First-principles data

Formula & Symmetry & Functional & Remark & Excess enthalpy over a mechanical mixture of I4/mcm TlInSe$_2$ and I4/mcm TlAlSe$_2$ [meV atom⁻¹] \\
\hline
tetragonal Tl$_2$AlInSe$_4$ & No. 121 & rev-vdW-DF2 & doubtful: the cell and its end members may not have kept one structure & 2.305 \\